Simulation summary

DFT-r2SCAN predicts that TaRe2SiN2 [P-3m1] has a net magnetic moment of 0.17 μB/atom.
DFT-PBE predicts that NiSiSe [Pca2_1] has a net magnetic moment of 0.00 μB/atom.
DFT-r2SCAN predicts that Ta2OsB2 [P4/mnc] has a net magnetic moment of 0.00 μB/atom.
DFT-HSE06 predicts that LuCd2TaO6 [P21/c] has a net magnetic moment of 0.00 μB/atom.
r2SCAN+D4 predicts that rhodium oxyhydroxide (RhO2H) [P2_13] has a net magnetic moment of 0.00 μB/atom.
DFT-HSE06 gives Hf2TiO6 [Pca2_1] a net magnetic moment of 0.00 μB/atom.
DFT-r2SCAN predicts that Ni3Pt3GeSi2 [P-62m] has a net magnetic moment of 0.00 μB/atom.
r2SCAN+U predicts that Ni2FeO4 [C2/m] has a net magnetic moment of 0.57 μB/atom.
DFT-r2SCAN predicts that BaInO2Cl [P6_3/mmc] has a net magnetic moment of 0.00 μB/atom.
r2SCAN+U predicts that BeCrCl4 [P4_2/mcm] has a net magnetic moment of 0.00 μB/atom.
DFT-r2SCAN predicts that silver aluminum telluride (AgAlTe2) [I-42d] has a net magnetic moment of 0.00 μB/atom.
DFT-r2SCAN gives gadolinium ditelluride (GdTe2) [Pbcm] a net magnetic moment of 0.00 μB/atom.